At the PET-MAD-S 1.6 (machine-learned potential) level, Ti-site Zr in trigonal titanium tantalum germanide TiTaGe (P31m) (1 of 9 replaced) shows a substitution energy of 0.65 eV. At the DFT (PBEsol) level, Mg-site Mn in cubic magnesium nitride Mg3N2 (Ia-3) (1 of 24 replaced) shows a substitution energy of 1.68 eV. At the DFT (PBEsol) level, La-site Y in orthorhombic lanthanum palladium antimonide LaPd2Sb2 (Cmme) (1 of 6 replaced) shows a substitution energy of 0.85 eV. According to r2SCAN+SOC, Sn-site Cd in hexagonal intermetallic La3NiSn (P63/mmc) (1 of 6 replaced) (remark: doubtful: it includes the strain energy of another functional's geometry) has a substitution energy of 0.99 eV. According to SevenNet-0+D3(BJ) (machine-learned potential), Se substituting for Ta in B-Ta2O5 (C2/c) (1 in 12) has a substitution energy of 8.48 eV. At the HSE06 hybrid DFT level, O-site S (3-fold site) in monoclinic zinc tungsten oxide Zn2WO4 (C2/c) (1 of 16 replaced) (remark: doubtful: it includes the strain energy of another functional's geometry) shows a substitution energy of 3.27 eV. According to PET-MAD-S 1.6 (machine-learned potential), Nb substituting for W (site 2 of 2) in W2MoVSe8 (Pmm2) (1 in 4) (remark: doubtful: it includes the strain energy of another functional's geometry) has a substitution energy of -1.15 eV. According to DFT-LDA, Sc-site Hf in monoclinic scandium gallium aluminum nitride ScGa2AlN4 (Pm) (1 of 4 replaced) (remark: doubtful: it includes the strain energy of another functional's geometry) has a substitution energy of 1.74 eV.